First-principles data

tantalum vanadium carbide Ta4VC4 (space group I4/m, tetragonal)
functional: DFT (PBEsol)
volume per atom: 12 A^3/atom

potassium arsenide KAs2 (space group C2/m, monoclinic), (010) face, 10.9 Å thick
functional: HISS
theoretical band gap: 0.8 eV

intermetallic TaNbCo3Cu (space group Amm2, orthorhombic), substitutional Mo on the Ta site (MoTa), substitution level 1/6
functional: r2SCAN meta-GGA
energy of substitution: 0.5 eV

Mg2CuAl (space group P4mm), Zn substituting for Mg (next to 1 Al, 4 Cu and 8 Mg), 1 in 16
functional: HSE06 hybrid DFT
remark: doubtful: it includes the strain energy of another functional's geometry
energy of substitution: 0.0 eV